Simulation summary

| Crystal | Space group | System | Theory | Remark | Result |
|---|---|---|---|---|---|
| corundum (Al<sub>2</sub>O<sub>3</sub>) | - | Hf–Hf defect pair (Hf<sub>Al</sub>–Hf<sub>Al</sub>), charge +1, spin 1/2, about D3 symmetry, nucleus: O with 2 Al at 1.87 Å and 2 Hf at 2.15 Å, 2.15 Å from the atom with the most spin, mean of 3 alike | DD-PBE0 on HSE06 geometries | - | isotropic ¹⁷O HFCC -10.7 MHz; anisotropic part b of the ¹⁷O hyperfine interaction (A∥ = a<sub>iso</sub> + 2b) -5.37 MHz; ¹⁷O quadrupolar coupling constant C<sub>Q</sub> -2.84 MHz; atomic spin population (Voronoi partitioning) 0.055 electrons |
| monoclinic ZrO<sub>2</sub> | - | Zr-site Ni (Ni<sub>Zr</sub>), charge +2, spin 1, about C1 symmetry, nucleus: O with 3 Zr at 2.03 to 2.21 Å, 2.79 Å from the atom with the most spin | r²SCAN on HSE06 geometries | a lower, rearranged state exists; in a test radical the isotropic part was over 25% off the all-electron value | isotropic ¹⁷O HFCC -5.79 MHz; anisotropic part b of the ¹⁷O hyperfine interaction (A∥ = a<sub>iso</sub> + 2b) -4.86 MHz |
| monoclinic HfO2 | P21/c | Sc on Hf's site next to interstitial H, charge +1, spin 1/2, about C1 symmetry, nucleus: O with 3 Hf at 2.02 to 2.21 Å, 2.74 Å from the atom with the most spin | DD-PBE0 on HSE06 geometries | - | isotropic ¹⁷O HFCC -9.23 MHz; anisotropic part b of the ¹⁷O hyperfine interaction (A∥ = a<sub>iso</sub> + 2b) -10.1 MHz; ¹⁷O quadrupolar coupling constant C<sub>Q</sub> -0.99 MHz; atomic spin population (Voronoi partitioning) 0.058 electrons |
| ordered Hf<sub>0.5</sub>Zr<sub>0.5</sub>O<sub>2</sub> | Pc | N–Sr defect pair (N<sub>O</sub>–Sr<sub>Hf</sub>), polar orthorhombic phase, Hf and Zr in alternate (001) planes, charge 0, spin 1/2, on the O site with 2 Hf and 1 Zr at a mean 2.11 Å, about C1 symmetry, nucleus: O with 1 N at 1.38 Å, 2 Zr at 2.26 to 2.35 Å and 2 Hf at 2.37 to 2.64 Å, 1.38 Å from the atom with the most spin | DFT-HSE06 | - | isotropic ¹⁷O HFCC -15.0 MHz; anisotropic part b of the ¹⁷O hyperfine interaction (A∥ = a<sub>iso</sub> + 2b) -27.5 MHz; ¹⁷O quadrupolar coupling constant C<sub>Q</sub> -11.5 MHz; EFG asymmetry parameter η 0.47; atomic spin population (Voronoi partitioning) 0.150 electrons; s-projected spin magnetization within the atom's PAW sphere 0.002 electrons |
| wurtzite ZnO | - | S–S defect pair (S<sub>O</sub>–S<sub>O</sub>), charge +1, spin 1/2, about Cs symmetry, nucleus: O with 4 Zn at 1.94 to 1.98 Å, 3.33 Å from the atom with the most spin, mean of 2 alike | PBEsol on HSE06 geometries | this charge is never the stable one | isotropic ¹⁷O HFCC -0.90 MHz; anisotropic part b of the ¹⁷O hyperfine interaction (A∥ = a<sub>iso</sub> + 2b) -1.89 MHz; ¹⁷O quadrupolar coupling constant C<sub>Q</sub> -0.83 MHz; atomic spin population (Voronoi partitioning) 0.011 electrons |
| rutile GeO<sub>2</sub> | P4<sub>2</sub>/mnm | Ge-site Tc (Tc<sub>Ge</sub>), charge -1, spin 1, about D2h symmetry, nucleus: O with 2 Ge at 1.83 to 1.85 Å and 1 Tc at 2.01 Å, 2.01 Å from the atom with the most spin, mean of 4 alike | DFT-HSE06 | - | isotropic ¹⁷O HFCC -0.38 MHz; anisotropic part b of the ¹⁷O hyperfine interaction (A∥ = a<sub>iso</sub> + 2b) -4.08 MHz; ¹⁷O quadrupolar coupling constant C<sub>Q</sub> 6.57 MHz; EFG asymmetry parameter η 0.82; atomic spin population (Voronoi partitioning) 0.052 electrons; local p-channel spin population (PAW-sphere projection) 0.029 electrons |
| quartz (SiO<sub>2</sub>) | P3<sub>2</sub>21 | P–S defect pair (P<sub>Si</sub>–S<sub>O</sub>), charge 0, spin 1/2, about C1 symmetry, nucleus: O with 1 P at 1.59 Å and 1 Si at 1.64 Å, 1.59 Å from the atom with the most spin | DFT-HSE06 | this charge is never the stable one | isotropic ¹⁷O HFCC -10.6 MHz; anisotropic part b of the ¹⁷O hyperfine interaction (A∥ = a<sub>iso</sub> + 2b) -2.90 MHz; ¹⁷O quadrupolar coupling constant C<sub>Q</sub> -7.41 MHz; EFG asymmetry parameter η 0.13; atomic spin population (Voronoi partitioning) 0.014 electrons; s-projected spin magnetization within the atom's PAW sphere 0.001 electrons |
| beta-Ga<sub>2</sub>O<sub>3</sub> | - | Al–Mg defect pair (Al<sub>Ga</sub>–Mg<sub>Ga</sub>), charge 0, spin 1/2, on the Ga site with 6 O at a mean 2.00 Å and the Ga site with 6 O at a mean 2.00 Å, about C1 symmetry, nucleus: O with 2 Ga at 1.81 to 1.82 Å and 1 Mg at 1.97 Å, 2.88 Å from the atom with the most spin | DD-PBE0 on HSE06 geometries | - | isotropic ¹⁷O HFCC -4.44 MHz; anisotropic part b of the ¹⁷O hyperfine interaction (A∥ = a<sub>iso</sub> + 2b) -4.49 MHz; ¹⁷O quadrupolar coupling constant C<sub>Q</sub> 5.49 MHz; atomic spin population (Voronoi partitioning) 0.024 electrons |
| zircon-type HfSiO<sub>4</sub> | - | Al–H defect pair (Al<sub>Si</sub>–H<sub>i</sub>), charge -1, spin 1/2, about C1 symmetry, nucleus: O with 1 Si at 1.64 Å and 2 Hf at 2.15 to 2.19 Å, 2.1 Å from the atom with the most spin | PBEsol on HSE06 geometries | this charge is never the stable one | isotropic ¹⁷O HFCC -35.3 MHz; anisotropic part b of the ¹⁷O hyperfine interaction (A∥ = a<sub>iso</sub> + 2b) -8.93 MHz; ¹⁷O quadrupolar coupling constant C<sub>Q</sub> -2.55 MHz; atomic spin population (Voronoi partitioning) 0.054 electrons |
| rock-salt MgO | - | Na–vacancy defect pair (Na<sub>Mg</sub>–v<sub>Mg</sub>), charge 0, spin 3/2, about Cs symmetry, nucleus: O with 4 Mg at 2.02 to 2.17 Å and 1 Na at 2.25 Å, with the most spin, mean of 2 alike | DFT-HSE06 | - | isotropic ¹⁷O HFCC -13.7 MHz; anisotropic part b of the ¹⁷O hyperfine interaction (A∥ = a<sub>iso</sub> + 2b) -39.3 MHz; ¹⁷O quadrupolar coupling constant C<sub>Q</sub> -15.3 MHz; EFG asymmetry parameter η 0.08; atomic spin population (Voronoi partitioning) 0.804 electrons; s-projected spin magnetization within the atom's PAW sphere 0.011 electrons |
| cubic Y2O3 | Ia-3 | F on O's site next to a vacancy of Y, charge -1, spin 1/2, on the Y site with 6 O at a mean 2.28 Å, about C1 symmetry, nucleus: O with 3 Y at 2.15 to 2.21 Å, 3.19 Å from the atom with the most spin | PBEsol on HSE06 geometries | this charge is never the stable one | isotropic ¹⁷O HFCC -3.37 MHz; anisotropic part b of the ¹⁷O hyperfine interaction (A∥ = a<sub>iso</sub> + 2b) -10.5 MHz; ¹⁷O quadrupolar coupling constant C<sub>Q</sub> -2.01 MHz; atomic spin population (Voronoi partitioning) 0.074 electrons |
| cubic In<sub>2</sub>O<sub>3</sub> | - | Ga–Ga defect pair (Ga<sub>In</sub>–Ga<sub>In</sub>), charge +1, spin 1/2, on the In site with 6 O at a mean 2.18 Å and the In site with 6 O at a mean 2.19 Å, about C1 symmetry, nucleus: O with 4 In at 2.13 to 2.27 Å, 2.65 Å from the atom with the most spin | r²SCAN on HSE06 geometries | in a test radical the isotropic part was over 25% off the all-electron value | isotropic ¹⁷O HFCC -16.6 MHz; anisotropic part b of the ¹⁷O hyperfine interaction (A∥ = a<sub>iso</sub> + 2b) -19.0 MHz |